Relaxed structures from a DFT study of interstitial Ni in BiSbTe3 (P2/m)

They can include metastable forms and reference structures, such as a clean host or a free molecule. Learned potentials proposed many of the starting structures, and made any amorphous part.

A periodic cell (Bi10NiSb10Te30), relaxed in r2SCAN+rVV10 with forces of up to 0.14 eV/Å left:
51
Lattice="-7.5259 8.6777 0.0044 5.0161 4.3389 10.3884 2.5098 8.6777 -10.3928" pbc="T T T"
Bi -2.484 13.003 -8.494
Sb 1.246 10.927 -8.415
Te 0.096 13.063 -6.754
Te -0.016 8.914 -6.599
Te 3.669 10.731 -6.619
Te -3.447 15.195 -6.426
Ni 2.328 8.239 -6.171
Te -1.182 6.532 -3.795
Te -1.228 10.901 -3.777
Te -1.145 15.191 -3.765
Te 2.434 8.653 -3.674
Te -5.11 13.033 -3.728
Te 2.435 13.036 -3.735
Bi -2.457 8.711 -2.066
Bi -2.539 13.007 -2.084
Bi 5.043 12.976 -2.115
Sb 1.24 6.452 -2.002
Sb -6.295 10.789 -1.992
Sb 1.285 10.939 -1.971
Sb 1.247 15.247 -1.967
Bi -2.466 17.335 -2.045
Te 3.764 10.868 -0.067
Te 0.013 13.059 -0.054
Te 0.015 17.379 -0.056
Te 0.013 4.36 0.002
Te -3.726 6.521 -0.043
Te 3.768 6.525 0.008
Te -7.51 8.694 -0.026
Te 0.032 8.708 -0.014
Te -3.738 10.86 -0.011
Te 3.787 15.223 -0.011
Sb -1.179 6.564 1.95
Bi 2.415 13.013 1.895
Bi 2.499 4.348 2.031
Bi -4.972 8.672 2.001
Bi 2.546 8.727 1.996
Sb -1.227 10.88 1.982
Sb -1.246 15.287 2.036
Sb 6.418 11.102 2.345
Te 1.246 6.539 3.746
Te -2.367 8.72 3.658
Te 5.138 8.704 3.738
Te 1.234 10.89 3.733
Te -2.41 13.035 3.68
Te 1.232 15.204 3.693
Te 3.83 6.504 6.583
Te -3.7 10.848 6.588
Te -0.079 8.718 6.668
Te -0.075 13.053 6.684
Bi 2.53 8.677 8.29
Sb -1.256 10.861 8.403

A periodic cell (Bi20NiSb20Te60), relaxed in r2SCAN+rVV10:
101
Lattice="10.0357 4.3389 -10.3972 -2.5098 13.0166 10.3928 12.5419 4.3389 10.384" pbc="T T T"
Te 7.562 4.31 -6.757
Te 11.212 6.48 -6.663
Te 13.861 6.494 -3.758
Te 9.97 4.326 -3.685
Te 6.402 6.497 -3.732
Te 9.959 8.677 -3.696
Bi 12.548 8.661 -2.067
Bi 5.035 4.329 -2.022
Sb 8.787 6.497 -1.973
Sb 16.249 6.561 -1.974
Sb 8.822 10.838 -1.971
Te 3.757 2.158 -0.022
Te 7.535 4.329 -0.004
Te 3.762 6.492 -0.011
Te 11.307 6.513 0.015
Te 7.537 8.665 -0.014
Te 15.036 8.673 -0.048
Te 11.288 10.832 -0.046
Te 7.488 13.005 -0.029
Te 15.046 12.997 -0.012
Bi 17.56 8.599 1.879
Bi 9.92 12.979 1.866
Sb 13.755 15.21 1.942
Bi 2.495 4.326 2.006
Bi 10.027 4.329 2.033
Sb 6.296 6.495 1.975
Sb 13.814 6.531 1.996
Bi 2.488 8.655 2.005
Bi 10.064 8.687 2.038
Sb 6.263 10.815 1.979
Sb 21.335 10.823 1.963
Bi 17.58 12.966 2.021
Sb 6.269 15.174 1.984
Bi 9.992 17.339 2
Sb 13.915 11.025 2.332
Te 12.586 17.359 3.649
Te 5.08 4.322 3.667
Te 1.187 6.485 3.733
Te 8.718 6.509 3.74
Te 16.266 6.491 3.708
Te 5.075 8.649 3.667
Te 12.626 8.662 3.737
Te 8.706 10.848 3.714
Te 5.08 12.984 3.671
Te 20.152 13.001 3.655
Te 16.152 15.049 3.743
Te 8.71 15.137 3.697
Te 12.465 13.198 3.787
Te 16.53 10.783 3.933
Ni 14.824 12.541 4.177
Te 3.828 6.508 6.624
Te 11.345 6.492 6.613
Te 3.836 10.845 6.624
Te 11.352 10.848 6.626
Te 3.833 15.192 6.629
Te 11.316 15.203 6.65
Te 18.877 15.158 6.584
Te 7.443 4.349 6.687
Te -0.063 8.666 6.688
Te 7.45 8.692 6.687
Te 14.997 8.664 6.692
Te 7.458 13.014 6.704
Te 14.982 12.961 6.679
Te 14.936 17.347 6.653
Bi 17.517 17.286 8.237
Bi 10.032 4.319 8.319
Bi 10.034 8.664 8.324
Bi 2.515 13.009 8.33
Bi 17.613 13.008 8.333
Sb 6.244 6.51 8.392
Sb 13.775 6.49 8.384
Bi 2.53 8.671 8.354
Sb -1.279 10.834 8.352
Sb 6.241 10.82 8.411
Sb 13.773 10.799 8.389
Bi 10.034 12.998 8.36
Sb 6.259 15.17 8.381
Sb 13.754 15.215 8.372
Bi 10.025 17.343 8.387
Te 8.784 6.491 10.354
Te 12.533 8.654 10.371
Te 1.232 10.847 10.354
Te 8.77 10.812 10.387
Te 4.997 12.997 10.391
Te 12.543 13.001 10.371
Te 8.766 15.165 10.396
Te 16.303 15.168 10.358
Te 12.548 17.339 10.361
Te 16.307 19.496 10.371
Te 20.052 21.674 10.359
Sb 11.302 10.838 12.36
Bi 7.483 12.961 12.416
Sb 3.769 15.187 12.371
Sb 11.291 15.166 12.363
Bi 15.04 17.319 12.401
Te 10.084 12.986 14.049
Te 6.199 15.154 14.128
Te 13.726 15.155 14.119
Te 10.116 17.337 14.06
Te 8.831 15.166 16.988
Te 12.469 17.358 17.064

A periodic cell (Bi10NiSb10Te30, charge +3, net moment 1 μB), relaxed in HSE06:
51
Lattice="-7.5259 8.6777 0.0044 5.0161 4.3389 10.3884 2.5098 8.6777 -10.3928" pbc="T T T"
Te 2.469 8.696 -10.357
Sb 1.227 10.898 -8.286
Bi -2.538 13.089 -8.338
Te 0.06 8.688 -6.678
Te 0.064 13.053 -6.653
Te 3.675 10.85 -6.61
Te -3.849 15.215 -6.626
Te -1.183 6.55 -3.776
Te -1.215 10.827 -3.786
Te 2.443 8.691 -3.668
Te 2.367 12.993 -3.663
Te -1.217 15.18 -3.738
Te -5.156 13.083 -3.634
Bi -2.527 12.946 -2.127
Bi -2.532 8.697 -2.016
Sb 1.241 10.792 -2.013
Bi 4.972 13.029 -2.036
Bi -2.461 17.38 -2.04
Sb 1.121 14.998 -1.887
Sb 1.396 6.592 -1.847
Sb -6.421 11.075 -1.829
Te 0.005 13.069 -0.066
Te -0.014 4.331 -0.036
Te -3.791 6.542 0.026
Te 3.743 6.481 -0.026
Te -0.025 8.674 0.012
Te -3.789 10.872 0.004
Te 3.739 10.859 0.004
Te 3.759 15.24 -0.006
Te -0.037 17.357 0.056
Bi 2.533 8.61 1.948
Bi -5.147 8.689 2.008
Sb -1.438 10.864 2.043
Sb 6.248 10.876 2.005
Bi 2.561 13.143 1.971
Bi 2.456 4.348 2.081
Sb -1.284 6.632 2.109
Sb -1.191 15.264 2.089
Te 1.18 10.867 3.507
Te -2.459 8.718 3.735
Te 5.092 8.667 3.693
Te -2.459 12.997 3.735
Te 1.189 6.529 3.763
Te 1.199 15.208 3.777
Ni 1.305 10.882 6.02
Te 3.782 6.556 6.691
Te -0.131 8.827 6.664
Te -3.712 10.884 6.679
Te -0.121 12.931 6.691
Bi 2.426 8.699 8.326
Sb -1.315 10.894 8.481

A periodic cell (Bi10NiSb10Te30, charge +2, net moment 2 μB), relaxed in HSE06:
51
Lattice="-7.5259 8.6777 0.0044 5.0161 4.3389 10.3884 2.5098 8.6777 -10.3928" pbc="T T T"
Sb 1.365 10.949 -8.377
Bi -2.485 12.982 -8.391
Te 0.145 8.528 -6.74
Te 0.1 13.021 -6.716
Te -3.895 15.206 -6.695
Te 3.745 10.903 -6.634
Ni 1.276 6.533 -5.179
Te -1.106 6.511 -3.678
Te -1.238 10.899 -3.706
Te 2.397 13.016 -3.673
Te -1.165 15.191 -3.744
Te 2.365 8.584 -3.601
Te -5.155 13.193 -3.624
Bi 5.003 12.96 -2.051
Bi -2.528 8.73 -1.993
Sb -6.373 10.761 -1.99
Sb 1.145 10.891 -1.982
Bi -2.499 13.102 -2.017
Sb 1.29 15.19 -2.016
Bi -2.435 17.313 -2.03
Sb 1.261 6.537 -1.772
Te -7.493 8.741 -0.052
Te -3.76 6.52 0.011
Te 3.775 6.54 0.034
Te -3.758 10.847 0.012
Te 3.758 10.84 -0.014
Te 0.007 13.026 0.001
Te 3.768 15.21 0.008
Te 0.019 17.34 -0.043
Te -0.026 4.297 0.08
Te -0.016 8.727 0.065
Sb 6.281 10.843 1.793
Sb -1.276 6.549 2.027
Bi 2.429 8.734 2.035
Bi -5.025 8.763 2.018
Sb -1.279 10.871 2.033
Bi 2.505 12.952 2.032
Bi 2.529 4.415 2.065
Sb -1.151 15.198 2.056
Te 5.16 8.791 3.623
Te -2.438 8.686 3.693
Te -2.394 13.051 3.702
Te 1.251 15.162 3.736
Te 1.206 6.544 3.751
Te 1.175 10.864 3.759
Te 3.789 6.474 6.651
Te -0.061 8.695 6.717
Te -3.711 10.833 6.659
Te -0.096 13.035 6.732
Bi 2.53 8.616 8.395
Sb -1.231 10.818 8.39

A periodic cell (Bi10NiSb10Te30, charge +1, net moment 1 μB), relaxed in HSE06:
51
Lattice="-7.5259 8.6777 0.0044 5.0161 4.3389 10.3884 2.5098 8.6777 -10.3928" pbc="T T T"
Sb 1.277 10.866 -8.403
Bi -2.491 13.082 -8.361
Te 0.121 8.656 -6.734
Te 0.092 12.929 -6.706
Te 3.69 10.88 -6.638
Te -3.887 15.146 -6.637
Te -1.193 6.434 -3.82
Te -1.183 10.842 -3.799
Te 2.433 8.663 -3.68
Te -5.079 12.936 -3.687
Te 2.433 13.031 -3.699
Te -1.219 15.162 -3.744
Bi -2.473 8.634 -2.186
Sb 1.269 15.208 -2.093
Sb 1.268 6.429 -2.044
Sb -6.301 10.804 -1.981
Sb 1.249 10.804 -2.038
Bi -2.494 12.947 -2.046
Bi 5.02 12.999 -2.021
Bi -2.486 17.317 -2.019
Te 0.041 4.27 -0.062
Te 0.064 8.591 -0.109
Te -3.812 10.798 -0.051
Te -3.673 6.607 0.029
Te 3.747 10.837 -0.03
Te -0.009 12.969 0.048
Te -3.77 15.157 -0.023
Te 3.763 15.195 -0.013
Te 0.002 17.332 0.014
Te -0.009 21.654 -0.035
Ni -2.242 8.961 1.06
Sb 6.283 10.849 1.947
Bi 2.517 4.322 2.002
Bi 2.499 8.646 1.974
Bi 2.598 13.082 1.995
Sb -1.189 15.302 1.956
Sb -1.207 6.472 2.088
Bi -5.11 8.669 2.114
Sb -1.032 11.165 2.052
Te 5.107 8.665 3.628
Te -2.481 8.512 3.681
Te 1.286 10.869 3.735
Te -2.401 13.052 3.682
Te 1.248 15.222 3.688
Te 1.277 6.486 3.752
Te 3.8 6.497 6.647
Te -0.098 8.644 6.712
Te -3.699 10.827 6.678
Te -0.108 12.958 6.67
Bi 2.573 8.673 8.346
Sb -1.28 10.881 8.372

A periodic cell (Bi10NiSb10Te30), relaxed in HSE06:
51
Lattice="-7.5259 8.6777 0.0044 5.0161 4.3389 10.3884 2.5098 8.6777 -10.3928" pbc="T T T"
Sb 1.246 10.888 -8.374
Bi -2.534 13.06 -8.361
Te 0.089 8.682 -6.746
Te 0.03 12.988 -6.699
Te 3.675 10.9 -6.632
Te -3.859 15.165 -6.639
Te -1.187 6.461 -3.796
Te -1.199 10.866 -3.783
Te 2.415 8.689 -3.674
Te -5.106 12.982 -3.668
Te 2.394 13.054 -3.656
Te -1.225 15.167 -3.704
Bi -2.487 8.639 -2.139
Sb 1.23 6.443 -2.036
Sb -6.3 10.815 -1.972
Sb 1.229 10.858 -2.032
Bi -2.496 12.978 -2.024
Bi 5.011 13.011 -2
Sb 1.223 15.176 -1.963
Bi -2.521 17.334 -2.011
Te 0.008 8.656 -0.059
Te 0.028 4.312 -0.048
Te 3.744 6.491 -0.018
Te -3.764 6.578 -0.005
Te -3.733 10.75 0.014
Te 3.737 10.851 -0.013
Te 0.02 13.04 -0.045
Te 7.501 13.029 -0.006
Te 3.759 15.211 -0.01
Te -0.011 17.378 -0.006
Ni -2.313 8.586 1.106
Bi 2.516 4.35 2.046
Sb -1.187 6.475 1.999
Bi 2.514 8.69 2.03
Sb -1.203 10.863 2.02
Sb 6.278 10.867 1.962
Bi 2.494 13.036 2.019
Sb -1.251 15.204 1.965
Bi -5.093 8.699 2.084
Te 5.105 8.667 3.626
Te -2.431 8.686 3.686
Te -2.428 13.038 3.672
Te 1.192 15.207 3.697
Te 1.289 6.513 3.762
Te 1.273 10.844 3.756
Te 3.808 6.509 6.679
Te -0.086 8.712 6.728
Te -3.735 10.845 6.67
Te -0.112 13.014 6.684
Bi 2.524 8.669 8.359
Sb -1.289 10.851 8.357

A periodic cell (Bi10NiSb10Te30, charge +4, net moment 2 μB), relaxed in HSE06:
51
Lattice="-7.5259 8.6777 0.0044 5.0161 4.3389 10.3884 2.5098 8.6777 -10.3928" pbc="T T T"
Sb 1.231 10.889 -8.267
Bi -2.546 13.081 -8.336
Te 0.054 8.698 -6.664
Te 3.69 10.847 -6.59
Te 0.06 13.033 -6.642
Te -3.856 15.21 -6.621
Te -1.161 6.539 -3.76
Te -1.213 10.84 -3.797
Te -1.217 15.185 -3.751
Te 2.435 8.693 -3.681
Te 2.362 12.988 -3.66
Te -5.155 13.072 -3.643
Bi -2.52 12.958 -2.138
Bi 4.98 13.022 -2.065
Bi -2.465 17.378 -2.07
Bi -2.525 8.717 -2.024
Sb 1.247 10.785 -2.022
Sb 1.392 6.567 -1.852
Sb 1.123 14.997 -1.874
Sb -6.424 11.064 -1.828
Te -0.004 13.074 -0.062
Te -0.005 4.336 -0.033
Te -3.804 6.542 0.018
Te -0.035 8.665 0.024
Te -3.802 10.865 -0.011
Te 3.734 10.862 0
Te 7.477 13.026 0.035
Te -3.767 15.159 -0.021
Te 3.768 15.245 -0.003
Te -0.036 17.371 0.039
Bi 2.531 8.599 1.944
Bi -5.137 8.691 2.011
Sb -1.437 10.857 2.045
Sb 6.242 10.883 2.031
Bi 2.548 13.148 1.955
Bi 2.453 4.351 2.087
Sb -1.288 6.624 2.119
Sb -1.196 15.273 2.119
Te 1.169 10.869 3.482
Te -2.465 8.707 3.744
Te 5.081 8.671 3.73
Te -2.446 13.02 3.745
Te 1.178 6.522 3.771
Te 1.198 15.199 3.79
Ni 1.318 10.905 6.004
Te 3.776 6.559 6.67
Te -0.107 8.857 6.671
Te -3.705 10.892 6.651
Te -0.124 12.932 6.673
Bi 2.433 8.688 8.326
Sb -1.311 10.893 8.499

A periodic cell (Bi10NiSb10Te30, charge +2), relaxed in HSE06 with forces of up to 0.10 eV/Å left:
51
Lattice="-7.5259 8.6777 0.0044 5.0161 4.3389 10.3884 2.5098 8.6777 -10.3928" pbc="T T T"
Sb 1.246 10.881 -8.396
Bi -2.482 13.116 -8.354
Te 0.108 8.643 -6.729
Te 0.092 12.963 -6.696
Te 3.635 10.908 -6.624
Te -3.876 15.162 -6.625
Te -1.228 6.426 -3.863
Te -1.163 10.866 -3.843
Te -1.21 15.191 -3.775
Te 2.451 8.658 -3.696
Te -5.088 12.953 -3.711
Te 2.449 13.026 -3.714
Bi -2.457 8.652 -2.225
Sb 1.283 6.428 -2.076
Sb 1.257 10.794 -2.059
Bi -2.503 12.937 -2.097
Sb 1.248 15.155 -2.1
Sb -6.304 10.795 -1.982
Bi 5.003 13.003 -2
Bi -2.474 17.31 -2.01
Te 0.052 8.612 -0.109
Te -3.772 10.791 -0.063
Te 0.028 4.28 -0.05
Te 3.756 10.835 -0.025
Te -3.791 15.15 -0.047
Te 3.731 15.173 0
Te -0.016 17.294 0.047
Te -3.558 6.754 0.101
Te -0.049 12.885 0.059
Ni -2.167 9.071 1.129
Bi 2.491 4.309 1.997
Bi 2.508 8.614 1.962
Sb 6.272 10.834 1.95
Sb -1.067 11.081 2.039
Bi 2.595 13.068 1.992
Sb -1.195 15.28 1.964
Sb -1.16 6.499 2.111
Bi -5.162 8.702 2.137
Te 5.113 8.655 3.629
Te -2.461 8.582 3.658
Te 1.22 10.798 3.728
Te -2.436 12.939 3.685
Te 1.265 15.249 3.67
Te 1.332 6.479 3.777
Te 3.81 6.502 6.652
Te -0.114 8.597 6.737
Te -3.668 10.835 6.713
Te -0.119 12.961 6.672
Bi 2.586 8.69 8.329
Sb -1.275 10.888 8.376
Te -2.51 12.987 10.362

A periodic cell (Bi10NiSb10Te30, charge +2), relaxed in HSE06:
51
Lattice="-7.5259 8.6777 0.0044 5.0161 4.3389 10.3884 2.5098 8.6777 -10.3928" pbc="T T T"
Sb 1.27 10.856 -8.399
Bi -2.507 13.065 -8.353
Te 0.119 8.659 -6.725
Te 0.087 12.915 -6.688
Te 3.689 10.864 -6.624
Te -3.888 15.135 -6.623
Te -1.178 6.443 -3.834
Te -1.178 10.835 -3.804
Te -1.207 15.171 -3.777
Te 2.435 8.664 -3.687
Te -5.081 12.953 -3.702
Te 2.432 13.021 -3.731
Bi -2.492 8.621 -2.192
Sb 1.287 15.193 -2.15
Bi -2.493 12.948 -2.064
Sb 1.287 6.425 -2.041
Sb -6.305 10.818 -1.97
Sb 1.247 10.789 -2.024
Bi 5.017 13.003 -2.022
Bi -2.483 17.314 -2.025
Te 0.045 4.262 -0.073
Te 0.063 8.603 -0.097
Te -3.808 10.815 -0.053
Te -3.666 6.588 0.044
Te 3.751 10.834 -0.021
Te -0.003 12.98 0.041
Te -3.779 15.153 -0.03
Te 3.77 15.197 -0.018
Te 0.002 17.332 0.021
Ni -2.238 9.015 1.091
Bi 2.517 4.322 2.034
Bi 2.492 8.642 1.997
Sb 6.269 10.844 1.958
Bi 2.595 13.083 1.998
Sb -1.202 15.313 1.957
Sb -1.23 6.472 2.129
Bi -5.101 8.655 2.119
Sb -1.04 11.179 2.055
Te 5.111 8.677 3.649
Te -2.476 8.516 3.711
Te 1.277 10.869 3.739
Te -2.394 13.052 3.702
Te 1.224 15.213 3.701
Te 1.276 6.478 3.788
Te 3.815 6.494 6.63
Te -0.119 12.96 6.641
Te -0.086 8.654 6.667
Te -3.692 10.837 6.664
Bi 2.57 8.665 8.318
Sb -1.272 10.884 8.342
Te -2.509 12.975 10.338

A periodic cell (Bi10NiSb10Te30, charge +3, net moment 3 μB), relaxed in HSE06:
51
Lattice="-7.5259 8.6777 0.0044 5.0161 4.3389 10.3884 2.5098 8.6777 -10.3928" pbc="T T T"
Te 2.461 8.705 -10.354
Sb 1.237 10.887 -8.293
Bi -2.538 13.087 -8.348
Te 0.062 8.704 -6.683
Te 0.065 13.042 -6.661
Te 3.688 10.853 -6.607
Te -3.847 15.217 -6.63
Te -1.215 10.83 -3.777
Te -1.169 6.521 -3.729
Te 2.431 8.696 -3.671
Te 2.357 12.998 -3.652
Te -1.22 15.178 -3.738
Te -5.161 13.077 -3.636
Bi -2.532 12.954 -2.127
Bi 4.97 13.018 -2.055
Bi -2.471 17.374 -2.056
Bi -2.53 8.71 -2.01
Sb 1.242 10.792 -2.006
Sb 1.11 14.995 -1.86
Sb 1.397 6.577 -1.84
Sb -6.429 11.066 -1.823
Te -0.005 13.061 -0.059
Te -0.002 4.347 -0.037
Te -3.8 6.543 0.02
Te -0.031 8.678 0.015
Te -3.803 10.865 -0.009
Te 3.737 10.864 0.005
Te -3.762 15.159 -0.016
Te 3.758 15.243 -0.002
Te -0.038 17.359 0.041
Bi 2.533 8.605 1.936
Bi 2.556 13.147 1.948
Bi -5.137 8.692 2.001
Sb -1.435 10.851 2.03
Sb 6.246 10.887 2.024
Bi 2.461 4.353 2.08
Sb -1.284 6.61 2.106
Sb -1.189 15.274 2.109
Te 1.172 10.874 3.468
Te -2.458 8.704 3.723
Te 5.086 8.677 3.711
Te -2.451 13.009 3.731
Te 1.187 6.528 3.758
Te 1.207 15.21 3.774
Ni 1.315 10.902 5.996
Te 3.773 6.552 6.686
Te -0.105 8.852 6.692
Te -3.713 10.882 6.668
Te -0.127 12.927 6.683
Bi 2.429 8.682 8.349
Sb -1.314 10.891 8.504

A periodic cell (Bi10NiSb10Te30, charge +3, net moment 1 μB), relaxed in DD-RSH-CAM:
51
Lattice="-7.5259 8.6777 0.0044 5.0161 4.3389 10.3884 2.5098 8.6777 -10.3928" pbc="T T T"
Te 2.456 8.708 -10.357
Sb 1.241 10.899 -8.288
Bi -2.533 13.088 -8.32
Te 0.068 8.696 -6.684
Te 3.679 10.858 -6.581
Te 0.063 13.046 -6.637
Te -3.848 15.207 -6.602
Te -1.204 10.817 -3.808
Te -1.211 15.179 -3.762
Te -1.143 6.543 -3.741
Te 2.444 8.689 -3.679
Te 2.363 13.009 -3.672
Te -5.165 13.074 -3.648
Bi -2.521 12.952 -2.147
Bi 4.98 13.024 -2.066
Bi -2.462 17.372 -2.059
Bi -2.512 8.722 -1.986
Sb 1.246 10.802 -2.018
Sb 1.12 15.012 -1.862
Sb 1.394 6.577 -1.83
Sb -6.426 11.056 -1.839
Te -0.013 4.372 -0.019
Te -3.789 6.547 0.034
Te -0.036 8.678 0.016
Te -3.849 10.878 -0.017
Te 3.746 10.86 -0.002
Te -0.017 13.027 -0.042
Te -3.734 15.135 -0.019
Te 3.762 15.249 -0.022
Te -0.029 17.353 0.055
Bi 2.561 8.589 1.931
Bi 2.563 13.152 1.942
Bi -5.141 8.69 2.031
Sb -1.476 10.853 1.999
Sb 6.256 10.88 2.013
Bi 2.447 4.371 2.119
Sb -1.289 6.615 2.122
Sb -1.174 15.252 2.11
Te 1.154 10.871 3.377
Te -2.484 8.708 3.746
Te 5.096 8.668 3.707
Te -2.46 12.999 3.741
Te 1.194 6.55 3.792
Te 1.228 15.201 3.802
Ni 1.28 10.899 5.968
Te -3.712 10.881 6.646
Te 3.769 6.557 6.653
Te -0.147 8.769 6.716
Te -0.158 12.998 6.713
Bi 2.46 8.685 8.361
Sb -1.325 10.892 8.496

A periodic cell (Bi10NiSb10Te30, charge +2, net moment 2 μB), relaxed in DD-RSH-CAM:
51
Lattice="-7.5259 8.6777 0.0044 5.0161 4.3389 10.3884 2.5098 8.6777 -10.3928" pbc="T T T"
Sb 1.368 10.945 -8.386
Bi -2.469 12.975 -8.393
Te 0.128 8.587 -6.761
Te 0.113 13.014 -6.693
Te -3.842 15.206 -6.708
Te 3.743 10.891 -6.604
Ni 1.276 6.534 -5.179
Te -1.16 15.197 -3.778
Te -1.16 6.515 -3.667
Te -1.229 10.887 -3.739
Te 2.394 13.014 -3.699
Te 2.392 8.635 -3.59
Te -5.14 13.134 -3.603
Bi 5.006 12.96 -2.069
Bi -2.544 8.738 -1.99
Sb -6.375 10.765 -1.982
Sb 1.148 10.897 -1.975
Bi -2.481 13.098 -2.018
Sb 1.293 15.187 -2.023
Bi -2.423 17.318 -2.031
Sb 1.264 6.541 -1.757
Te -3.761 6.521 0.013
Te 3.779 6.542 0.039
Te -7.503 8.723 -0.044
Te 3.753 10.838 -0.018
Te -3.765 10.875 0.01
Te 0.005 13.03 0.004
Te 3.775 15.179 0.009
Te 0.032 17.338 -0.032
Te -0.015 4.314 0.073
Te -0.029 8.726 0.055
Sb 6.276 10.84 1.777
Sb -1.271 6.544 2.032
Bi 2.42 8.732 2.039
Bi -5.015 8.769 2.014
Sb -1.282 10.874 2.04
Bi 2.487 12.954 2.034
Sb -1.153 15.189 2.046
Bi 2.527 4.413 2.084
Te 5.134 8.745 3.616
Te -2.434 8.686 3.713
Te -2.391 13.049 3.728
Te 1.204 6.545 3.785
Te 1.17 10.859 3.791
Te 1.245 15.173 3.764
Te 3.793 6.483 6.619
Te -3.709 10.832 6.624
Te -0.067 8.697 6.697
Te -0.109 13.042 6.708
Bi 2.519 8.612 8.4
Sb -1.235 10.825 8.385

A periodic cell (Bi10NiSb10Te30, charge +1, net moment 1 μB), relaxed in DD-RSH-CAM with forces of up to 0.10 eV/Å left:
51
Lattice="-7.5259 8.6777 0.0044 5.0161 4.3389 10.3884 2.5098 8.6777 -10.3928" pbc="T T T"
Sb 1.287 10.854 -8.41
Bi -2.499 13.069 -8.356
Te 0.129 8.657 -6.715
Te 0.099 12.926 -6.682
Te 3.703 10.872 -6.611
Te -3.879 15.144 -6.604
Te -1.188 6.44 -3.842
Te -1.189 10.84 -3.821
Te -1.221 15.167 -3.776
Te 2.428 8.668 -3.697
Te -5.078 12.94 -3.709
Te 2.428 13.037 -3.722
Bi -2.47 8.63 -2.204
Bi -2.492 12.957 -2.055
Bi 5.02 12.997 -2.051
Sb 1.262 15.211 -2.089
Sb 1.269 6.438 -2.041
Sb -6.298 10.807 -1.997
Sb 1.246 10.809 -2.036
Bi -2.489 17.322 -2.041
Te 0.088 8.595 -0.115
Te -3.826 10.824 -0.058
Te 0.035 4.283 -0.05
Te -3.719 6.547 -0.006
Te 3.752 10.836 -0.026
Te 0.002 12.992 0.043
Te -3.763 15.163 -0.014
Te 3.769 15.201 -0.018
Te 0.011 17.343 0.003
Te -0.01 21.659 -0.027
Ni -2.285 8.901 1.021
Bi 2.524 4.32 2.011
Bi 2.5 8.656 1.996
Sb 6.283 10.848 1.954
Bi 2.595 13.085 2.012
Sb -1.188 15.293 1.969
Sb -1.193 6.432 2.107
Bi -5.121 8.663 2.129
Sb -1.024 11.174 2.096
Te -2.465 8.525 3.707
Te 5.11 8.665 3.657
Te -2.393 13.081 3.714
Te 1.25 15.208 3.729
Te 1.27 6.481 3.782
Te 1.31 10.883 3.782
Te 3.795 6.49 6.608
Te -3.718 10.829 6.635
Te -0.1 8.662 6.684
Te -0.107 12.975 6.65
Bi 2.56 8.669 8.331
Sb -1.278 10.867 8.365

A periodic cell (Bi10NiSb10Te30), relaxed in DD-RSH-CAM with forces of up to 0.15 eV/Å left:
51
Lattice="-7.5259 8.6777 0.0044 5.0161 4.3389 10.3884 2.5098 8.6777 -10.3928" pbc="T T T"
Sb 1.248 10.886 -8.372
Bi -2.532 13.059 -8.35
Te 0.092 8.679 -6.72
Te 0.035 12.988 -6.672
Te 3.681 10.898 -6.6
Te -3.856 15.162 -6.604
Te -1.193 6.46 -3.829
Te -1.205 10.866 -3.818
Te 2.412 8.691 -3.701
Te -5.109 12.985 -3.695
Te 2.395 13.058 -3.681
Te -1.231 15.167 -3.735
Bi -2.485 8.639 -2.149
Sb 1.229 6.448 -2.039
Sb -6.298 10.822 -1.972
Sb 1.226 10.859 -2.035
Bi -2.501 12.977 -2.035
Bi 5.009 13.012 -2.012
Sb 1.222 15.182 -1.968
Bi -2.522 17.336 -2.022
Te 0.014 8.659 -0.062
Te 0.025 4.314 -0.049
Te 3.744 6.491 -0.018
Te -3.769 6.573 -0.004
Te -3.734 10.752 0.018
Te 3.737 10.85 -0.013
Te 0.018 13.035 -0.044
Te 7.504 13.03 -0.004
Te 3.759 15.213 -0.009
Te -0.01 17.378 -0.006
Ni -2.31 8.588 1.106
Sb -1.186 6.474 1.998
Bi 2.515 8.688 2.038
Sb -1.196 10.865 2.027
Sb 6.279 10.865 1.966
Bi 2.497 13.036 2.028
Sb -1.249 15.201 1.966
Bi 2.514 4.349 2.052
Bi -5.1 8.695 2.098
Te -2.435 8.685 3.704
Te 5.107 8.663 3.652
Te -2.424 13.034 3.692
Te 1.197 15.206 3.731
Te 1.292 6.511 3.793
Te 1.278 10.846 3.792
Te 3.804 6.51 6.649
Te -3.741 10.846 6.638
Te -0.089 8.71 6.702
Te -0.108 13.016 6.664
Bi 2.522 8.67 8.349
Sb -1.289 10.854 8.357

A periodic cell (Bi10NiSb10Te30), relaxed in DD-RSH-CAM with forces of up to 0.15 eV/Å left:
51
Lattice="-7.5259 8.6777 0.0044 5.0161 4.3389 10.3884 2.5098 8.6777 -10.3928" pbc="T T T"
Sb 1.26 10.845 -8.435
Bi -2.505 13.052 -8.354
Te 0.101 8.664 -6.722
Te 0.06 12.907 -6.667
Te 3.674 10.88 -6.604
Te -3.907 15.122 -6.591
Te -1.169 6.464 -3.829
Te -1.188 10.878 -3.808
Te 2.409 8.694 -3.666
Te -5.103 12.969 -3.676
Te 2.4 13.058 -3.695
Te -1.234 15.159 -3.737
Bi -2.494 8.642 -2.221
Sb 1.239 6.448 -1.997
Sb -6.301 10.808 -1.976
Sb 1.221 10.818 -1.993
Bi -2.519 12.961 -2.03
Bi 5.013 13.007 -2.043
Sb 1.215 15.143 -2.043
Bi -2.514 17.338 -2.024
Te 0.046 8.645 -0.093
Te 0.016 4.303 -0.036
Te -3.766 6.539 -0.023
Te 3.742 6.493 -0.001
Te -3.804 10.808 -0.019
Te 3.73 10.847 -0.006
Te 0.016 13.046 0.01
Te 7.493 12.999 -0.002
Te 3.768 15.213 -0.011
Te 0.005 17.377 0.009
Ni -2.375 8.746 0.971
Bi 2.513 4.325 2.011
Bi 2.502 8.682 2.005
Sb 6.27 10.854 1.954
Bi 2.558 13.082 2.01
Sb -1.207 15.287 1.97
Sb -1.085 11.126 2.096
Sb -1.209 6.443 2.174
Bi -5.147 8.655 2.163
Te -2.479 8.535 3.724
Te 5.085 8.669 3.662
Te -2.411 13.058 3.715
Te 1.208 15.215 3.734
Te 1.269 6.491 3.799
Te 1.265 10.892 3.779
Te 3.801 6.494 6.626
Te -3.735 10.824 6.642
Te -0.081 8.735 6.702
Te -0.116 13.032 6.654
Bi 2.525 8.676 8.336
Sb -1.266 10.832 8.359
